Calculated properties

* the gas-phase ion-pair formation e⁻ + TeMe(CF3) → TeMe⁺ + CF3⁻ + e⁻: CCSD(T)//ωB97X-D3(BJ) (remark: not checked against measurements) thermodynamic energy threshold E_thr at 0 K 8.81 eV
* gas-phase reaction Rh(CH2CHCH2)3 → Rh(CH2CHCH2) + CH2CHCH2CH2CHCH2: r²SCAN-D4//PBE0-D3(BJ) (remark: not checked against measurements) heat of reaction, ΔH, at 298 K 250.8 kJ mol⁻¹
* clean Mo(110) surface, reaction SiMe2(nBu)(NMe2) → C8H20NSi* + H* (by C-H scission; SiMe2(nBu)(NMe2) = butyl(dimethylamino)dimethylsilane), simulation cell cross-section 1.12 nm²: RPBE//r²SCAN+rVV10 (remark: not checked against measurements) ΔE_rxn (separated reactants → adsorbed products, surface annealed) 0.02 eV
* isolated neutral H–Ta atom pair, unrestricted formalism, lowest electronic state obtained: scalar-relativistic ωB97M-V (remark: unlike r2SCAN's) number of unpaired electrons (nα − nβ) at r = 0.5 Å 2, number of unpaired electrons (nα − nβ) at r = 0.9 Å 2, number of unpaired electrons (nα − nβ) at r = 1 Å 2, number of unpaired electrons (nα − nβ) at r = 1.1 Å 2, number of unpaired electrons (nα − nβ) at r = 1.2 Å 2, number of unpaired electrons (nα − nβ) at r = 1.3 Å 2
* cubic aluminum phosphide, Ta(Al), using elemental reference phases for the atomic chemical potentials: rev-vdW-DF2 with HSE06 band edges (remark: not checked against measurements) defect formation energy with EF halfway between the VBM and CBM 2.61 eV, q minimizing the formation energy E_f(q) at EF = Eg/2 above the VBM 1 e
* InGaZnO4 (IGZO) (P2/m), nearest-neighbor N(O)–V(In) pair, Ga and Zn ordered in rows, charge +4, C1 symmetry, local vibrational mode: the highest of 5: HSE06 at r²SCAN's lattice (remark: its lab check passed, but had no case like this; the structure may be metastable in r2SCAN) mode frequency (harmonic) 1581 cm⁻¹
* (Zn, Ge)-codoped w-AlN with Zn on 25% and Ge on 25% of cation sites, stress-free, Al24Zn12Ge12N48 SQS supercell, one configuration: DFT (PBEsol) static dielectric constant perpendicular to c at fixed strain 9.89, static dielectric tensor component ε33 at fixed strain 10.96
* the gas-phase dissociation MeSO3H⁻ (in loosely held pieces) → SO2(OH) + CH3⁻, parent molecule: methanesulfonic acid: ωB97M-V//ωB97X-D3(BJ) (remark: not checked against measurements) D(0 K) 3.37 eV
* reaction CCl2Br(g) → CClBr(g) + Cl(g): CCSD(T)//ωB97X-D3(BJ) (remark: not checked against measurements) bond strength (BDE, 0 K) 2.80 eV
* bare W(110), surface W atom (bonded to 10 W, and to N, C and Mo of the adsorbate; 0.1 Å above the adsorbate-free surface's top heavy atom) beside reacted Mo(NMe2)4 (split into C8H22MoN4 (on W) and 2 × H (on W)), coverage 0.88 per nm²: PBEsol ΔSCF on r²SCAN+rVV10 geometries (remark: its lab check passed, but had no case like this; other products may be lower) EB(W 4f7/2) (EF = 0, calibrated to one experimental line) 31.43 eV, W 4f7/2 binding energy shift relative to the substrate peak 0.04 eV
* O-vacancy defect near the interface of an amorphous SiO2 film on amorphous InGaZnO4 (model #2), layer: amorphous SiO2, distance from interface 1: 4.4 Å, bonded atoms: 2 Si: HSE06 hybrid DFT (remark: one site in one model) total spin moment in charge state +1 1 Bohr magnetons, shortest Si-Si distance across the vacancy in charge state +1 3.19 angstrom, Hirshfeld spin population of the most spin-polarized atom, Si, charge state +1 0.67 Bohr magnetons
* Cu (Fm-3m), Fe migration by the vacancy mechanism, on Cu's site, paired with a vacancy of Cu: RPBE on r²SCAN geometries (remark: the same calculation in r2SCAN missed its lab check on differences between solutes) activation energy of diffusion with equilibrium vacancies 1.68 eV, diffusion activation energy at constant vacancy concentration 0.71 eV
* Rh_3 cluster adsorbed on a freestanding MoS2 monolayer with a top-side S vacancy concentration of 1/16, without surface reaction: DFT (PBEsol) (remark: the same calculation in r2SCAN+rVV10 missed its lab check) energy of the heaped or upright form less the flat-lying form 2.25 eV
* Cr on N's site in free-standing monolayer h-BN: rev-vdW-DF2 (remark: the conduction band edge is a weakly bound state; such values missed their lab check) Ec − ε(+/2+) 6.11 eV, Ec − ε(0/+) 3.72 eV, Ec − ε(−/0) 0.88 eV
* gaseous [VH4]2: PBE0-D3(BJ) (remark: a species has a lower, rearranged form) relative energy of the broken-symmetry singlet (triplet = 0) 46.6 kJ mol⁻¹
* ZnO (P63mc) with Br on 6.25% of the O sites (2.6×10²¹ cm⁻³), periodic array of neutral dopants, at the undoped r2SCAN lattice, no spin-orbit coupling: HSE06 on r²SCAN geometries (remark: not checked against measurements) free electrons per dopant 1, calculated bandgap of the undoped material 2.514 eV